First-principles data

We ran ωB97M-V//ωB97X-D3(BJ) on the gas-phase dissociative ionization e⁻ + SnOI2 → SnOI⁺ (rearranged) + I + 2 e⁻ (remark: not checked against measurements) and found that its thermodynamic threshold (T = 0 K) is 9.22 eV.

We ran binary-encounter-Bethe (BEB) theory on Hartree-Fock orbitals with an ωB97M-V threshold on gaseous XeF3 (name: xenon trifluoride) (remark: not checked against measurements; its ionization threshold is unsure) and found that its total electron impact ionisation cross-section at 200 eV is 6.05 Å², its total electron impact ionisation cross-section at 500 eV is 3.91 Å² and its total electron impact ionisation cross-section at 1000 eV is 2.47 Å².

We ran optB88-vdW//rev-vdW-DF2 on CH3C(C)C(CH)(CH3)O* dissociation to CH3C(C)C(C)(CH3)O* + H* at the (0001) surface of ruthenium (remark: not checked against measurements) and found that its ΔEr (each adsorbed species calculated separately) is -0.34 eV.

We ran RPBE//rev-vdW-DF2 on a (201)-oriented surface of scandium monosilicide (space group Cmcm) (axes: 4.0 × 9.9 × 3.7 Å) (remark: not checked against measurements) and found that its workfunction is 3.52 eV.

When an O atom (bonded to 1 H at 0.97 Å, 1 Zr at 2.13 Å and 1 Hf at 2.18 Å; bonded to the added H; 1.1 Å into the orthorhombic Hf0.5Zr0.5O2 from the interface) at interstitial H (charge +1; 0.4 Å into the orthorhombic Hf0.5Zr0.5O2 from the interface) in a stack of orthorhombic Hf0.5Zr0.5O2(100) on amorphous SiO2 is calculated with HSE06 ΔSCF (remark: atoms' shifts narrowly missed their lab check; one small model of the interface; the alloy is an ordered stand-in), the O 1s binding energy shift with respect to the same atom without the defect is 2.37 eV.

When a-InGaZnO (In:Ga:Zn = 2:1:2) with one O atom replaced by N (O site originally coordinated by Ga (1.90 Å) and two In (2.04, 2.11 Å), EF at the CBM, referenced to ½N2 and ½O2) is calculated with HSE06 hybrid DFT (remark: a learned potential made the glass; not checked against measurements, and a related check on crystals missed; one site in one model), the formation energy in charge state +1 is 5.43 eV and the formation energy in charge state -1 is 3.54 eV.

When H2/RuSi(110) (CsCl-type, Ru/Si-terminated) is calculated with optB88-vdW//rev-vdW-DF2 (remark: the same calculation in rev-vdW-DF2 missed its lab check), the adsorption energy, with more negative values meaning stronger binding is -0.26 eV.

When the surface reaction RhH(PF3)4(ads) + H(ads) → Rh(PF3)4(ads) + H2(ads) on Rh(111) is calculated with r2SCAN+rVV10//rev-vdW-DF2 (remark: this method puts whole depositions too far uphill; an adsorbed state has a lower form, perhaps behind a barrier; the slab's lower magnetic state isn't used), the ΔEr (each adsorbed species calculated separately) is -0.67 eV.

We ran r2SCAN meta-GGA on an O atom (bonded to 1 In, 1 Ga and 1 Zn; to 2 In, 1 Ga and 1 Zn without the defect; 3.03 Å from the defect) at interstitial H (charge +1; as a hydroxyl; nearest metals Ga at 2.5 Å, Ga at 2.5 Å, Zn at 2.6 Å, In at 2.9 Å and In at 3.2 Å) in amorphous InGaZnO4 with a low mass density of 4.75 g cm⁻³ (remark: such values missed their lab check; a learned potential made the glass; the structure isn't a minimum in HSE06) and found that its C_Q(¹⁷O) is 3.86 MHz and its EFG tensor asymmetry is 0.86.

When the vapor-phase oxidative addition (OA) step PtCl2(CO)2 + HCl → PtHCl3(CO)2 is calculated with transition-state theory with Eckart tunneling on ωB97M-V//ωB97X-D3(BJ) (remark: this method missed its lab check on rates; may be far slower at low pressure), the log10(k∞/cm³ molecule⁻¹ s⁻¹) at 100 °C is -41.3, the log10(k∞/cm³ molecule⁻¹ s⁻¹) at 200 °C is -35.4, the log10(k∞/cm³ molecule⁻¹ s⁻¹) at 300 °C is -31.5 and the log10(k∞/cm³ molecule⁻¹ s⁻¹) at 400 °C is -28.7.

When the gas-phase reaction TaCl4(OMe) → TaHCl4 + HCHO is calculated with ωB97M(2)//PBE0-D3(BJ) (remark: not checked against measurements; the saddle lies below the separated products), the single-step barrier height in enthalpy at 298 K is 217.1 kJ/mol.

When a near-interface O dangling bond back-bonded to two Hf for amorphous HfO2 on monolayer WSe2 (depth in a-HfO2 = 1.6 Å, relative to interface 1) is calculated with HSE06+D3(BJ) (remark: one site in one model; one charge is only metastable; this method missed its lab check), the ε(0/-1) − E_VBM (monolayer WSe2) is -0.89 eV.

When interstitial silver diffusion in molybdenum mononitride (space group Pnma) (b < c < a) is calculated with RPBE on r2SCAN geometries (remark: not checked against measurements; the perfect host can distort, which makes this less sure), the Em along [010] is 2.66 eV, the activation energy for migration within the (001) plane is 3.20 eV, the migration energy for three-dimensional diffusion is 2.97 eV, the formation energy of the highest transition state for Ag migration, referenced to bulk Ag is 11.83 eV, the true interstitial energy above the ground-state configuration on a host lattice site is 2.01 eV and the direct interstitial hopping barrier (no intermediate substitutional configuration) is 1.19 eV.

When interstitial F in Co (space group Fm-3m) (ferromagnetic, most stable site, F next to 4 Co) is calculated with RPBE, the F Bader charge is -0.72 e, the F Bader volume is 7.7 Å³, the F magnetic moment is 0.08 μ_B and the net magnetic moment change vs. the perfect lattice is -0.1 μ_B.

We ran B3LYP-D4/C-PCM on the second transition state in the aqueous oxidation of the Si-Ge bond of SiH2F-GeH3 (a cluster model of SiGe) by H2O2 (3 further explicit waters, etchant at 1 mol/L, multistep oxidation; at this point: Ge-O forms, Si-Ge breaks, O-O breaks and 2 H transfers) and found that its length of the Si–Ge bond to the leaving group is 2.537 angstrom and its imaginary frequency magnitude is 415 cm⁻¹.

When gaseous Sb(SH) (name: (sulfanyl)antimony) is calculated with PBE0-D3(BJ)//ωB97X-D3(BJ) (remark: not checked against measurements), the vertical IE is 7.94 eV, the ionization energy (adiabatic) is 7.90 eV, the EA_v is 1.34 eV, the adiabatic EA is 1.41 eV and the VDE (anion) is 1.42 eV.

When hcp rhenium (space group P63/mmc) (after r2SCAN structural relaxation) is calculated with LAK (remark: the lattice has imaginary phonons at 295 K in one or more functionals), the specific Sharvin conductance, (0001) plane is 1.46 ×10¹⁵ S/m², the specific Sharvin conductance, (10-10) plane is 1.02 ×10¹⁵ S/m², the specific Sharvin conductance, (11-20) plane is 1.02 ×10¹⁵ S/m² and the specific Sharvin conductance, (10-11) plane is 1.13 ×10¹⁵ S/m².

When an In atom (bonded to 5 O; to 6 O without the defect; 2.33 Å from the defect) at an O vacancy (charge 0; the missing O was bonded to 4 In; nearest metals In at 2.0 Å, In at 2.1 Å, In at 2.3 Å, In at 2.4 Å and In at 3.5 Å) in a-In-Zn-O (cation ratio In:Zn = 5:1) is calculated with LAK on r2SCAN geometries (remark: such values missed their lab check, which had only other elements; a learned potential made the glass; it may ionize in a larger cell), the ¹¹⁵In C_Q is 208 MHz.

We ran transition-state theory on ωB97M-V//r2SCAN+rVV10 on the ligand transfer F* + Si(CH3)4 → CH3* + SiF(CH3)3, which hands CH3 to a top In atom (originally bonded to 6 F) on InF3(01-12) surface (A = 1.17 nm² per surface cell) (remark: r2SCAN+rVV10 missed its lab check on barriers; a lower path may exist) and found that its log10 of the rate constant (s⁻¹) from the adsorbed state at 150 °C is 2.1, its log10 of the rate constant (s⁻¹) from the adsorbed state at 250 °C is 4.1 and its log10 of the rate constant (s⁻¹) from the adsorbed state at 350 °C is 5.5.

When a (010)-oriented surface of titanium disilicide (space group Fddd) (C54 structure, axes b < a < c, 16.7 Å slab, relaxed in the 1×1 cell, cut between atomic planes 1.20 Å apart, with Ti and Si outermost on both sides) is calculated with r2SCAN meta-GGA, the workfunction is 3.79 eV. Experimentally, TiSi2 (Fddd) has a work function of 3.95 eV.

We ran r2SCAN with a full core hole on an O atom (neighbours Ga at 1.81 Å (which has 4 O), Zn at 2.03 Å (5 O), Zn at 2.03 Å (5 O), In at 2.49 Å (6 O)) in amorphous In-Ga-Zn oxide (In:Ga:Zn = 1:3:6) (defect-free, quenched sample 4, 1 eV broadening, energy scale calibrated to ZnO's measured peak) (remark: such values missed their lab check; a learned potential made the glass) and found that its leading-edge position of the O K-edge XAS at σ_abs = 0.25 Mb is 532.13 eV, its center of mass of the O K-edge XAS spectrum between 528 and 548 eV is 538.54 eV, its O K-edge XANES peak energy (peak 1 of 2) is 534.1 eV and its E_peak (O K-edge XAS, 2nd of 2 peaks) is 539.9 eV.

We ran r2SCAN-D4/SMD//B3LYP-D4 on the aqueous cleavage of the Ga-N bond of [Ga(OH)3-NH2]⁻ (a cluster model of GaN in an alkali) by water (3 further explicit waters, in pure water, hydrolysis) (remark: this method missed its lab check; the metal has fewer neighbors than in many solids, so may react far more easily than its film; the metal may hold too few waters; ωB97M-V's barriers on metals are below measured ones) and found that its Gibbs free energy barrier at 25 °C (largest rise from the reactants or any preceding minimum) is 9.5 kJ/mol and its decadic logarithm of the Eyring–Polanyi rate per bond in s⁻¹ at 25 °C in neat water is 11.1.

When the solution-phase reaction H2O2 + Si(OH)2(OSiH3)2 → Si(OH)2(OOH)(OSiH3) + SiH3(OH) (solvent: water) (solutes in molecular (undissociated) form, 1 M in pure water, implicit solvation only) is calculated with LC-ωPBE-D3(BJ)/SMD//B3LYP-D4 (remark: checked against only a few measurements), the Gibbs free energy change for the reaction at 25 °C is 36.0 kJ/mol.

When an O atom (bonded to 1 In and 2 Ga; 2.89 Å from the defect) at interstitial H (charge +1; as a hydroxyl; nearest metals Ga at 2.3 Å, Ga at 2.3 Å, Ga at 2.5 Å, Ga at 2.9 Å and In at 3.2 Å) in a-In-Ga-O (cation ratio In:Ga = 1:1) is calculated with LAK on r2SCAN geometries (remark: such values missed their lab check; a learned potential made the glass), the C_Q(¹⁷O) is 5.03 MHz.

We ran rev-vdW-DF2 on CH3OH* on Al-terminated θ-CuAl2(001) (remark: this method missed its lab check on binding energies) and found that its Gibbs adsorption energy within the harmonic approximation at 200 °C and 10 Pa is 0.39 eV, its Gibbs adsorption energy within the harmonic approximation at 300 °C and 10 Pa is 0.63 eV and its Gibbs adsorption energy within the harmonic approximation at 400 °C and 10 Pa is 0.87 eV.

When CH2CCHC(CH2)OH* dissociation to CH2CCHC(CH2)O* + H* on Si-terminated PtSi(011) (cell axes ordered b < a < c) is calculated with harmonic transition-state theory on RPBE//rev-vdW-DF2 (remark: the barrier may be too low, as DFT didn't follow the whole path), the log₁₀ of the forward rate constant kf (s⁻¹) at 200 °C is 3.3, the log₁₀ of the forward rate constant kf (s⁻¹) at 300 °C is 4.6, the log₁₀ of the forward rate constant kf (s⁻¹) at 400 °C is 5.6, the log10(k_rev/s⁻¹) at 300 °C, per site at unit coverages is -2.0 and the log10 of the reactive sticking coefficient at 300 °C is 0.0.

We ran transition-state theory on r2SCAN+rVV10 on the reaction SiH2Cl2(g) → SiH2Cl* + Cl* (dissociative adsorption) at neighbouring atoms of two dimers in one row (bare Si and bare Si) on H/Si(001)-(2×1), H-covered everywhere but the reaction site (lateral cell area of 2.36 nm²) (remark: this method missed its lab check on barriers) and found that its log10 of the rate constant in s⁻¹ from the adsorbed state at 800 °C is 10.3 and its log10 of the rate constant in s⁻¹ from the adsorbed state at 1000 °C is 10.6.

We ran rev-vdW-DF2//r2SCAN+rVV10 on the reaction O-H* + CoCp(CO)2 → O-Co(CO)2* + CpH (CoCp(CO)2 = dicarbonyl(cyclopentadienyl)cobalt) on methylated amorphous SiO2 with 2.8 × 10¹⁴ Si-CH3/cm² and 1.4 × 10¹⁴ OH/cm² (SiOCH model) (slab cell with a surface area of 1.45 nm²) (remark: not checked against measurements; a structure isn't fully relaxed; one patch of a glass that a learned potential made; the slab may have a lower form) and found that its ΔE_rxn (separated reactants → separated products) is 1.52 eV and its energy required to desorb the gaseous product is 0.72 eV.

When zirconium substituting for tin (ZrSn) in rutile stannic oxide (space group P42/mnm) (neutral charge state, isotropic average) is calculated with PBEsol (partly with r2SCAN force constants) + T-matrix and Boltzmann transport (remark: the same calculation in r2SCAN missed its lab check), the threshold defect concentration (10% decrease in lattice thermal conductivity κ_lat, 300 K) is 1.5e+20 cm^-3.

When an In atom (bonded to 6 O; to 5 O without the defect; 3.31 Å from the defect) at an O vacancy (charge +2; the missing O was bonded to 3 In and 1 Ga; nearest metals Ga at 2.1 Å, In at 2.5 Å, In at 2.5 Å, In at 2.7 Å and In at 3.3 Å) in amorphous In-Ga-Zn oxide (In:Ga:Zn = 3:1:1) is calculated with HSE06 on r2SCAN geometries (remark: such values missed their lab check, which had only other elements; a learned potential made the glass), the ¹¹⁵In C_Q is 273 MHz.

We ran PBE0-D3(BJ) on r2SCAN+rVV10 geometries on the reaction Si-N + HF → Si-F + H-N of one molecule with one Si-N bond in hydrogenated amorphous silicon nitride (SiN:H) with 20% H (modelled as Si44N62H26) (at one 1.76 Å bond picked as typical, with the attacked Si bonded to 4 N, and the leaving N to 1 H and 2 Si at angles of 103° and 121° to the bond) (remark: the glass is a bond-switching model; the attacked bond doesn't fully break) and found that its calculated transition-state band gap at Γ is 6.07 eV and its calculated Γ-point band gap of the product supercell is 5.92 eV.

When the 4-formula-unit SrTiO3 perovskite supercell with 1 Ba substituted for Sr ((110) film clamped to the lattice of SrRuO3, space group Pm, pseudocubic axes a ≤ b, single domain at 0 K and fixed strain) is calculated with DFT (PBEsol) (remark: the same calculation in r2SCAN+rVV10 missed its lab check; functionals disagree over twofold along one direction; functionals give different space groups; for one orientation of the dopants; the cell is polar, so this may be a frozen ferroelectric's response; omits the quantum motion that keeps real SrTiO3 non-polar), the smallest principal component of the static permittivity tensor is 96.1, the intermediate principal static relative permittivity is 156 and the maximum principal static relative permittivity is 500.